* Cd₂SnGeAs₄ (space group Ama2): PET-OMat-S (machine-learned potential) Hill-averaged shear modulus GH 18.09 GPa, Hill-averaged Young's modulus 47.92 GPa, highest Gamma-point phonon wavenumber of the calculated cell 233.2 cm⁻¹, relative energy vs. I4̄2m ordering 23.72 meV/atom, Poisson's ratio (Voigt–Reuss–Hill average) 0.324, isotropic aggregate VP 3.645 km/s
* Sc2Rh4ZnSn (space group R-3m): PET-OMat-S (machine-learned potential) Hill-averaged shear modulus GH 69.66 GPa, Hill-averaged Young's modulus 181.2 GPa, c11 252.7 GPa, c12 105.6 GPa, c13 96.52 GPa, c33 259.8 GPa